Simulation summary

With RPBE, we obtain for the (11-20) surface of Ti2CO (R-3m) (7.5 Å film) a DOS near EF (about ±0.2 eV) of 0.462 states/eV per atom.

Calculations on a (001) film of VB (vanadium monoboride) (thickness ~9 Å, W replacing the outermost V atoms) with r²SCAN yield a DOS near EF (about ±0.2 eV) of 0.522 states/eV per atom.